Sc6N3S2O in C2/m, No. 12 by DFT-r2SCAN -> volume 13.3 Å³ per atom
CdWN2 in P63mc, No. 186 by DFT-PBEsol -> bulk modulus 201 GPa
MoPd4 in R-3m by TM -> volume 14.8 Å³ per atom
Au2Ag8InSb in C2/m, at 10 GPa by PET-MAD-S 1.6 (machine-learned potential) -> volume 16.8 Å³ per atom
IrPS in P213, No. 198 by HSE03 -> lowest optical phonon at the zone centre (negative if imaginary) 142.3 cm⁻¹
AuInS2 in Pmn21, No. 31, in the AgInS2 lattice by r2SCAN-L -> calculated band gap 0.00 eV
La2YTl3S3TeSe2 in P1, No. 1 by DFT-HSE06 -> calculated band gap 2.23 eV
BaMgIn3 in I-4m2 by DFT-PBEsol -> volume 28.5 Å³ per atom